{"compound": "non-crystalline HfF4", "system": "top Hf atom (originally bonded to 6 F) carrying 3 Br (the surface has 3 F fewer), 1.39 nm² cell", "method": "r2SCAN+rVV10", "remark": "a state may be metastable; one site of one small amorphous model", "atoms-in-molecules (AIM) Bader charge of Hf [e]": 2.56, "total ligand charge by Bader partitioning [e]": -1.68, "Δz of the Hf atom (positive outward) [angstrom]": 0.07, "shortest bond distance from the Hf atom to the surface [angstrom]": 2.04, "remaining back-bond count of the Hf atom to the surface": 3}
{"compound": "low-density amorphous InGaZnO4 (4.75 g/cm³)", "system": "O atom (bonded to 2 In and 1 Zn; 3.13 Å from the defect) at an O vacancy holding one H (charge -1; as H on metal; the missing O was bonded to 2 In and 1 Zn; nearest metals In at 1.4 Å, In at 2.4 Å, Zn at 2.6 Å, Ga at 3.1 Å and In at 3.7 Å)", "method": "LAK on r2SCAN geometries", "remark": "such values missed their lab check; a learned potential made the glass; metals trap two of the electrons, and in HSE06 such forms are almost never as stable as charge +1", "NQCC C_Q for ¹⁷O [MHz]": 3.84}
{"compound": "amorphous SiO2 with 2.1 OSiMe3 and 2.1 OH per nm²", "system": "surface C atom (bonded to 3 H, and to O of the adsorbate; 1.9 Å below the adsorbate-free surface's top heavy atom) beside reacted RuO4 (turned into CH3O4Ru (with CH3 from the slab, on Si)), coverage 0.69 per nm²", "method": "r2SCAN ΔSCF on r2SCAN+rVV10 geometries", "remark": "its lab check passed, but had no case like this; one small patch, and a learned potential made the glass; the surface is metastable, as it has a lower form; other products may be lower", "C 1s core ionization energy (relative to the vacuum level of the surface with no adsorbate, calibrated using one experimental peak) [eV]": 290.63}
{"compound": "ruthenium (0001) surface with an ordered (2×2) oxygen adlayer in hcp hollows at 1/4 monolayer coverage", "system": "reaction MoOCl4 → MoCl4* + O*, 1.01 nm² cell, gas at 10 Pa", "method": "transition-state theory on r2SCAN+rVV10", "remark": "this method missed its lab check on sticking probabilities; a higher saddle may lie on the way; with estimated vibrations", "base-10 logarithm of the Arrhenius A factor for reaction from the adsorbed precursor state in s⁻¹ at 250 °C": 13.9, "log10 of the first-order rate constant for reaction of the adsorbed species, in s⁻¹, at 250 °C": 7.0}
{"compound": "a free-standing (101) film of 2 cation layers cut from tetragonal (P42/nmc) HfO2", "system": "indexed on a 3.6 × 3.6 × 5.2 Å cell, with 4 H2O taken up on each face per 45 Å² cell", "method": "r2SCAN+rVV10", "remark": "not checked against measurements; it may have no barrier to the lower form; sensitive to the arrangement of H; only metastable; the k-mesh can miss a band edge", "ionisation potential averaged over the two faces [eV]": 5.95, "depth of the conduction band minimum below the vacuum level, averaged over both faces [eV]": 1.04, "calculated bandgap energy (counting any surface states) [eV]": 4.91}
{"compound": "BHF adsorbed on Mo(321)", "method": "rev-vdW-DF2", "closest B(ads)–Mo(surf) contact [angstrom]": 2.24, "closest H(ads)–Mo(surf) contact [angstrom]": 1.83, "closest F(ads)–Mo(surf) contact [angstrom]": 2.41, "B–H bond distance in the adsorbate [angstrom]": 1.34, "B–F bond distance in the adsorbate [angstrom]": 1.44}
{"compound": "an O vacancy in amorphous Ga-Zn oxide (Ga:Zn = 1:5)", "system": "150-atom sample no. 1", "method": "HSE06 (relaxed in HSE06) + transition-state theory with r2SCAN prefactors", "remark": "a learned potential made the glass; not checked against measurements; the highest saddle's energy is only estimated", "log10 D (cm²/s) at 100 °C, q = +2": -21.5, "log10 D (cm²/s) at 200 °C, q = +2": -17.3, "log10 D (cm²/s) at 300 °C, q = +2": -14.6, "log10 D (cm²/s) at 400 °C, q = +2": -12.6}
{"compound": "bare (110)-oriented NiAl surface", "system": "recoil ejection of Al from the surface, kick along the outward normal to the Al atom, which has 6 Al-Ni and 4 Al-Al bonds to the surface and is outermost, 0.92 nm² cell at 0 K", "method": "PBEsol on r2SCAN geometries", "remark": "not checked against measurements", "ΔE for removal of neutral Al to infinity (all atoms frozen) [eV]": 6.45}
{"compound": "gas-phase ion-pair formation e⁻ + Rh(thd)(CO)2 → Rh(CO)2⁻ + thd⁺ (rearranged) + e⁻", "system": "thd: 2,2,6,6-tetramethyl-3,5-heptanedionato", "method": "r2SCAN-D4//ωB97X-D3(BJ)", "remark": "not checked against measurements", "0 K thermochemical threshold energy [eV]": 8.17}
{"compound": "the gas-phase dissociation WOF2⁻ → WF2 + O⁻", "method": "ωB97M-V//ωB97X-D3(BJ)", "remark": "not checked against measurements; unsure, as CCSD(T) disagrees; a ground state's spin is unsure", "D(0 K) [eV]": 7.27}
{"compound": "Ga-doped anatase TiO2 with 4 Ga substituting for Ti and 2 oxygen vacancies per 8 formula units", "system": "lowest arrangement found, stress-free, space group P1", "method": "r2SCAN+rVV10", "remark": "not checked against measurements; the anatase cell is probably only metastable; the anatase cell is partly reconstructed", "effective number of nearest neighbors around Ga": 4.5, "maximum deviation of gallium from its ideal crystallographic position [angstrom]": 1.45, "maximum deviation of oxygen from its ideal crystallographic position [angstrom]": 1.38}
{"compound": "diamond cubic Si", "space_group": "Fd-3m", "system": "lattice vacancy complexed with substitutional Bi, net spin 1 μB at charge 0 and 2 μB at charge -1", "method": "HSE06", "remark": "the spin is unsure; may be a broken-symmetry spin state", "mass-weighted lattice relaxation ΔQ between the 0 and -1 charge states [amu^½ Å]": 1.96, "maximum atomic displacement between charge states 0 and -1 [angstrom]": 0.16}
{"compound": "intermediate in the aqueous cleavage of the Si-C bond of Si(CH2SiH3)(OH)2-CH2SiH3 (a cluster model of SiC or SiCO) by F⁻", "system": "3 further explicit waters, etchant at 1 mol/L, associative path; at this point: adduct", "method": "ωB97M-V/SMD//B3LYP-D4", "Wiberg bond index of the Si–C bond to the leaving group": 0.75, "central Si atomic charge (IAO) [e]": 1.70, "net atomic charge of the leaving C from IAO population analysis [e]": -1.10, "Si-F Wiberg bond order (new bond)": 0.37}
{"compound": "bare TiN(100)", "system": "reaction PhSH → SH* + C6H5* (PhSH = benzenethiol), 1.16 nm² cell", "method": "r2SCAN+rVV10", "remark": "this method missed its lab check on barriers", "E_TS − E_IS, with the adsorbed state as initial state (IS) [eV]": 0.69, "TS energy relative to separated reactants [eV]": -0.51}
{"compound": "gaseous HfCl4(NMe3)", "system": "name: tetrachloro(trimethylamine)hafnium", "method": "ωB97X-D3(BJ)", "Hf Hirshfeld charge [e]": 0.59, "algebraically smallest Hirshfeld charge of an individual chlorine atom [e]": -0.22, "most positive stockholder (Hirshfeld) charge of any Cl atom [e]": -0.20, "Hirshfeld charge on the trimethylamine ligand [e]": 0.21}
{"compound": "single Y atom inserted into an amorphous SiN:H network with 20 at.% H", "system": "charge +2, Fermi level at mid-gap, mean over cells' lowest sites", "method": "r2SCAN+rVV10 on r2SCAN geometries", "remark": "not checked against measurements; the glass is a bond-switching model; charge or spin leaves the guest in some cells", "solution energy referenced to bulk Y [eV]": -0.50, "solution energy relative to an isolated Y atom [eV]": -4.84}
{"compound": "bare Mo(110) versus amorphous SiO2 with 4.1 OH per nm²", "system": "initial uptake of bis(cyclopentadienyl)dihydridomolybdenum with no inhibitor, precursor at 10 Pa", "method": "transition-state theory on r2SCAN+rVV10 (no better than guessing on published processes)", "remark": "this method missed its lab check on sticking probabilities; first steps on ideal surfaces, not a film's selectivity; one patch of a glass that a learned potential made; the limits are for a further step that takes 1 s or no time; the slab has a lower form; this approach missed its lab check on selectivity; uptake on Mo(110) may be too high; uptake on SiO2 may be too high", "lower estimate of log10 of the relative uptake rate, Mo(110) vs. SiO2, at T = 150 °C": 0.0, "lower estimate of log10 of the relative uptake rate, Mo(110) vs. SiO2, at T = 250 °C": 4.7, "upper limit of the common logarithm of the uptake rate on Mo(110) divided by that on SiO2, 150 °C": 7.5, "upper limit of the common logarithm of the uptake rate on Mo(110) divided by that on SiO2, 250 °C": 6.9}
{"compound": "bare Cu(111)", "system": "Cl atom (in Cl3MoO; bonded to Mo, and to 2 Cu of the surface) of reacted MoOCl4 (split into Cl3MoO (on Cu) and Cl (on Cu)), coverage 1.14 per nm²", "method": "r2SCAN on r2SCAN+rVV10 geometries", "remark": "other products may be lower", "atoms-in-molecules (AIM) charge on Cl in the ground state [e]": -0.55, "Cl Bader charge (core-hole state, incl. hole charge) [e]": -0.03, "change in adsorbate Bader electron population from the ground state to the core-hole state (overestimates electron transfer)": 0.65}
{"compound": "a-Al2O3 slab with 7.2 surface OH per nm²", "system": "reaction EtOH → OEt* + H* (by O-H scission; EtOH = ethanol), 1.11 nm² cell", "method": "r2SCAN+rVV10", "remark": "one patch of a glass that a learned potential made; the product is barely a minimum; the slab has a lower form", "d_H-O (new bond, product state) [angstrom]": 1.03, "d_O-Al (new bond, product state) [angstrom]": 1.79}
{"compound": "amorphous indium gallium zinc oxide with an atomic ratio of In:Ga:Zn = 2:2:1", "system": "In atom (bonded to 6 O; 3.34 Å from the defect) at interstitial H (charge -1; as a hydroxyl; nearest metals Zn at 2.5 Å, In at 2.7 Å, In at 2.8 Å, Ga at 2.9 Å and Zn at 2.9 Å)", "method": "LAK on r2SCAN geometries", "remark": "such values missed their lab check, which had only other elements; a learned potential made the glass; it may ionize in a larger cell; metals trap two of the electrons, and in HSE06 such forms are almost never as stable as charge +1; includes a lasting rearrangement of the glass", "C_Q (e²qQ/h) of ¹¹⁵In [MHz]": 145}
{"compound": "the reaction SiH3CH2CHCH2* → SiH2CH2CHCH2* + H* on Si-terminated NiSi2(111)", "method": "rev-vdW-DF2", "remark": "this method missed its lab check", "energy barrier for the surface reaction from the adsorbed initial state [eV]": 0.73, "apparent activation barrier, referenced to the gas-phase reactant [eV]": -0.33}
{"compound": "fluorinated β-Ga2O3(010), with 11.6 F per nm²", "system": "reaction Ga(CO)2* + 3 F* → Ga vacancy + GaF3(CO)2(g) at a top Ga atom (originally bonded to 3 F and 2 O), 1.37 nm² cell", "method": "ωB97M-V//r2SCAN+rVV10", "remark": "not checked against measurements; a state may be metastable; the surface is metastable, as it has a lower form", "energy required for desorption of the etch product [eV]": 4.36}
{"compound": "gas-phase reaction Cd(OH)2 → Cd(OH) + OH", "method": "a collision-limit estimate on CCSD(T)//PBE0-D3(BJ)", "remark": "not checked against measurements", "log10 of an upper bound on the high-pressure rate constant in s⁻¹ at 200 °C": -20.3, "log10 of an upper bound on the high-pressure rate constant in s⁻¹ at 300 °C": -13.8, "log10 of an upper bound on the high-pressure rate constant in s⁻¹ at 400 °C": -9.1}
{"compound": "initially bare wurtzite ZnO(10-10) after O → 2 Br substitution of 6.0 O per nm²", "system": "1.34 nm² cell", "method": "r2SCAN+rVV10", "vacuum-level shift ΔE_vac from the unmodified surface, with the slab-interior potential as reference [eV]": 1.29}
{"compound": "reorganized amorphous Si3N4 surface with NH2 and NH terminations after displacement of 3.4 NH2 nm⁻² by Br", "system": "reaction NH2(surface) + HBr(g) → Br(surface) + NH3(g), 1.16 nm² cell", "method": "HSE06//r2SCAN+rVV10", "remark": "not checked against measurements; a rebuilt layer, which a real surface needn't reach; its edge-sharing tetrahedra may be unusually reactive; one patch of a glass that a learned potential made", "mean reaction energy between zero coverage and this coverage [eV]": -0.27, "ΔE_r averaged over the coverage interval starting at 2.6 nm⁻² and ending at this coverage [eV]": -0.12}
{"compound": "the gas-phase dissociation SnCl(NMe2) → SnCl + NMe2", "method": "CCSD(T)//ωB97X-D3(BJ)", "remark": "not checked against measurements", "bond dissociation energy (BDE) at 0 K [eV]": 2.88}
{"compound": "ZrO2:Gd (Pca2₁, 6.25% cation-site substitution, 1.56% of O sites vacant for charge balance)", "system": "clamped to the polar phase's (111) plane at +1% biaxial strain, in its own lowest orientation, one quasi-random Zr30Gd2O63 cell", "method": "HSE06 on r2SCAN+rVV10 geometries", "remark": "not checked against measurements; 4f levels left out", "E_HOMO − E_HOMO(polar Pca2_1 film), anion-aligned [eV]": 0.00, "ΔE_C relative to the polar Pca21 film (aligned at the anions) [eV]": 0.00}
{"compound": "aqueous-phase Si–N bond breaking by HF in silicon nitride modeled by the Si(NHSiH3)2(NH2)-NH2 cluster", "system": "3 further explicit waters, etchant at 1 mol/L, associative path", "method": "DLPNO-CCSD(T)/CBS//B3LYP-D4 plus ωB97M-V/SMD solvation", "remark": "this method missed its lab check; the change with temperature is unreliable; ωB97M-V's Si-N barriers are far below those from measured etch rates", "log10 k (Eyring, per bond, k in s⁻¹, 80 °C, 1 M etchant)": 8.5}
{"compound": "vacant oxygen site to which H and F have been added near the boundary between an amorphous SiO2 film and the underlying amorphous InGaZnO4 (model #2)", "system": "0.4 Å into the amorphous SiO2 from interface 1", "method": "r2SCAN", "remark": "one site in one model; shallow levels aren't counted; includes a wider rearrangement of the stack; its depth differs with its charge", "equilibrium charge state over the entire bandgap of amorphous InGaZnO4 [e]": 2}
{"compound": "K–K pair (neutral atoms, isolated)", "system": "lowest electronic state found, classical scattering by the repulsive part of the potential, by centre-of-mass energy", "method": "scalar-relativistic MP2", "remark": "not checked against measurements", "MTCS at 100 eV [Å²]": 3.87, "MTCS at 300 eV [Å²]": 2.08, "MTCS at 1000 eV [Å²]": 0.939, "MTCS at 3000 eV [Å²]": 0.407}
{"compound": "monoclinic ZrO2", "system": "C at the O position complexed with C at the O position, in its lowest form at each charge", "method": "r2SCAN", "remark": "the supercell may bias an open shell's anisotropy; not checked against measurements", "linear strain dependence of the formation energy under in-plane biaxial tension on (001), defect charge +1, Fermi level pinned at the valence band edge [meV/%]": -56, "formation energy change per unit tensile strain under [100] uniaxial stress, q = +1, E_F at the valence band maximum [meV/%]": -34}
{"compound": "a shorted capacitor of polar (Pca21) Hf0.5Zr0.5O2 (001) between Mo(110) electrodes", "system": "8 cation planes thick, ordered alloy, bcc Mo strained to fit the film, abrupt single-domain model, polarization counted from cubic fluorite, with 1 O removed for each outermost cation at its top interface, polarized away from the top interface", "method": "r2SCAN+rVV10", "remark": "not checked against measurements", "film-center-to-bulk ratio of out-of-plane polarization [%]": 104}